Calculations on monoclinic ScLaSr2O5 [No. 12] with DFT-r2SCAN yield an atomic volume of 15.6 Å³ per atom. Calculations on rhombohedral Cd5SeS4 [No. 160] with DFT-HSE06 yield a theoretical E_g^dir of 1.71 eV. With r²SCAN+rVV10, we obtain for monoclinic Bi2SbSe5 [No. 12] a formation energy of -0.34 eV atom⁻¹. With DFT-r2SCAN, we obtain for LiTa3N4 [Pnnm] an atomic volume of 10.1 Å³ per atom. Calculations on monoclinic WMnSiS6 [No. 7] with r²SCAN+rVV10 yield an atomic volume of 21.8 Å³ per atom. With PBEsol+DMFT at 600 K with a fixed double counting, we obtain for orthorhombic CoCr2P3 [No. 62] (double counting: fixed, bands: pbesol, kelvin: 600) a magnetic-ion share of the DMFT DOS at the gap edge where that share is smaller (0 if gapless or if a wide band sets the gap) of 0.00 %. With r²SCAN+rVV10, we obtain for triclinic NbLaS4 [No. 2] a formation energy of -1.65 eV atom⁻¹. With r²SCAN+rVV10, we obtain for rhombohedral CdHgTe2 [No. 160] a modulus of rigidity of 13 GPa and an elastic modulus (E) of 36 GPa. With DFT-HSE06, we obtain for triclinic TiGeMoO6 [No. 2] an atomic volume of 10.1 Å³ per atom. Calculations on the γ′-Fe4N(3 1 0) surface [No. 221] with DFT-r2SCAN yield an E_vac − E_F of 4.08 eV. Calculations on cubic FeMo3 [No. 223] with DFT-r2SCAN yield a calculated density of 9.65 g/cc, an E_compound − E_competing phases of 87 meV per atom, a cohesive energy per atom of 5.30 eV atom⁻¹ and a N(E_F) of 0.55 per eV per atom. Calculations on orthorhombic Cr4SeS5 [No. 45] with r²SCAN+rVV10 yield a maximum local magnetic moment of 2.82 μ_B, a spontaneous magnetization of 0.78 T and an energy advantage of parallel spin alignment over the best alternative arrangement of 26 meV per magnetic atom. Calculations on ZnCoO2 [I-42d] with r²SCAN+U yield a formation energy of -1.46 eV atom⁻¹. With r²SCAN+rVV10, we obtain for Au3SeF [P3m1] an atomic volume of 27.2 Å³ per atom. With DFT-r2SCAN, we obtain for the trigonal Fe8TaZrHf2(10-11) surface [No. 156] a surface energy of 2.65 J/m². Calculations on CaTiSe2 [Pmmn] with DFT-r2SCAN yield a formation energy of -1.73 eV atom⁻¹.